Task: estimate the r2SCAN+U result for O6Tl2W in P2/c, monoclinic.
Answer: magnetic moment 0.00 μB/atom

Task: estimate the r2SCAN+U result for Ni3MnO5 in C2/m.
Answer: volume 9.8 Å³ per atom

Task: estimate the DFT (r2SCAN) result for Ag4MgNi3O8 in R-3m, rhombohedral.
Answer: crystal density 6.94 g/cc, E_compound − E_competing phases -22 meV per atom, cohesive energy 4.14 eV atom⁻¹ and density of states at the Fermi energy 0.18 per eV per atom

Task: estimate the r2SCAN+rVV10 result for CsNb4Sb6Ti2 in C2/m, monoclinic.
Answer: crystal density 6.53 g/cc, E_compound − E_competing phases 67 meV per atom, cohesive energy 4.60 eV atom⁻¹ and density of states at the Fermi energy 0.54 per eV per atom

Q: What does DFT (r2SCAN) give for Al4P5Sc in Cmc21, orthorhombic?
A: The magnetic moment is 0.00 μB/atom.

Q: What does LDA against the same mixture relaxed again give for Ge7Ir2Pt in I4/mmm, tetragonal (compare: mixture)?
A: The LDA energy relative to the mixture of competing phases is 7 meV per atom.

Task: estimate the DFT (r2SCAN) result for the GeNbZr (111) surface in P4/nmm, tetragonal.
Answer: surface energy 1.99 J/m^2

Task: estimate the DFT (r2SCAN) result for O6RaSr2 in P-1, triclinic.
Answer: self-trapping energy for holes 1.21 eV and self-trapped hole level depth 2.59 eV

Q: What does DFT (r2SCAN) give for CuSnY in P63mc, hexagonal?
A: The shear modulus is 58 GPa and the elastic modulus is 141 GPa.

Q: What does DFT (r2SCAN) give for the (010) surface of Al2GeO5 in Pnma?
A: The surface energy is 0.78 J/m^2.

Q: What does DFT (r2SCAN) give for Li2N4Zr3 in P63mc, hexagonal?
A: The magnetic moment is 0.00 μB/atom.

Task: estimate the r2SCAN+rVV10 result for AgAsS2 in P-1 (no spin).
Answer: computed Eg 1.43 eV
Measurements on AgAsS2 (phase not stated) find a band gap of 2.11 eV (295 K, indirect, polarization parallel to crystal axis, indirect absorption edge).